Computed values

compound, space group, system, functional, energy difference ΔE with respect to the unstrained lattice [meV per atom], mean biaxial stress (tension positive) [GPa]
Zr2Si, I4/mcm, "+1.6% biaxial strain in the (001) plane, other dimensions held", PET-OMat-S (machine-learned potential), 8.967, 4.537
BiSbSTeSe, #8, "+2% biaxial strain in the (100) plane, other dimensions held", r²SCAN+D3(BJ), 6.184, 1.568